Calculations on Mg on Si's site next to interstitial C in 4H-SiC (space group P63mc) (on the quasi-cubic site of Si, net spin 0 μB at charge +2 and 1 μB at charge +1, in a metastable form at charge +1) with DD-r2SCAN (remark: the same atoms are lower as another defect) yield an E(2+/+) - E_VBM of 1.08 eV and an E_CBM - E(2+/+) of 2.42 eV.
Calculations on a N_{Si}-Niᵢ pair in elemental silicon (net magnetization 1 μB (q = 0), 0 μB (q = -1)) with DD-r2SCAN yield an E(0/-) - E_VBM of 0.49 eV and an E_CBM - E(0/-) of 0.66 eV.